Calculations on randomly distributed Ru vacancies in AlRu (space group Pm-3m) (24% of Ru sites, equivalent to 11.8 per 100 total lattice sites) with DFT (PBEsol) yield a minimum Ru–Ru nearest-neighbor distance of 2.87 angstrom, a d_min(Ru–Al) of 2.43 angstrom and a minimum Al–Al nearest-neighbor distance of 2.82 angstrom. With DFT (PBEsol), we obtain for a random distribution of Si on the Ru sublattice of RuSi (space group Pm-3m) (12% of Ru sites, equivalent to 6.1 per 100 total lattice sites) (remark: many defects may have changed form on relaxing; not fully relaxed) a minimum Ru–Ru nearest-neighbor distance of 2.82 angstrom, a d_min(Ru–Si) of 2.31 angstrom and a minimum Si–Si nearest-neighbor distance of 2.25 angstrom.